Calculated properties

amorphous InGaZnO4 (cooled at 3 K/ps), Ga atom (bonded to 4 O and 1 H; to 4 O without the defect; 1.88 Å from the defect) at interstitial H (charge -1; as H on metal; nearest metals In at 1.8 Å, Ga at 1.9 Å, Ga at 2.5 Å, Ga at 2.8 Å and In at 3.8 Å) | HSE06 on r²SCAN geometries (remark: such values missed their lab check; a learned potential made the glass; usually not the lowest form at this charge; includes a lasting rearrangement of the glass) | nuclear quadrupole coupling constant C_Q of ⁷¹Ga: 4.7 MHz
amorphous form of Ga2O3, Ga atom (bonded to 5 O at 1.83 to 2.16 Å), pristine structure from quench run 4 | HSE06 on r²SCAN geometries (remark: such values missed their lab check; a learned potential made the glass) | nuclear quadrupole coupling constant C_Q of ⁷¹Ga: -21.4 MHz
amorphous In-Ga-Zn oxide (In:Ga:Zn = 1:2:1), Ga atom (bonded to 5 O; to 4 O without the defect; 2.43 Å from the defect) at interstitial H (charge -1; as a hydroxyl; nearest metals Ga at 2.4 Å, In at 2.5 Å, Ga at 3.0 Å, In at 3.3 Å and Ga at 3.3 Å) | HSE06 on r²SCAN geometries (remark: such values missed their lab check; a learned potential made the glass; metals trap two of the electrons, and in HSE06 such forms are almost never as stable as charge +1; includes a lasting rearrangement of the glass) | nuclear quadrupole coupling constant C_Q of ⁷¹Ga: -9.3 MHz